Q: What does PBE0 give for a copper–lithium defect pair (Cu(Zn)–Li(Zn)) in zinc oxide (remark: Li_Zn probably holds its hole too weakly here)?
A: The binding energy E_b for (Cu(Zn)-Li(Zn))× from Cu(Zn)• + Li(Zn)′ (positive means attraction) is 0.58 eV and the binding energy E_b for (Cu(Zn)-Li(Zn))′ from Cu(Zn)× + Li(Zn)′ (positive means attraction) is 0.07 eV.

Q: What does HSE06 give for a silicon–vacancy defect pair (Si(Ga)–V(In)) in CuAu-I ordered InGaAs2 (chemically ordered alloy) (remark: Si_Ga–v_In(-2) can rearrange into a lower defect; Si_Ga–v_In can rearrange into a lower defect; v_In can rearrange into a lower defect)?
A: The binding energy E_b for (Si(Ga)-V(In))′′ from Si(Ga)• + V(In)′′ + e⁻ (positive means attraction) is 0.81 eV.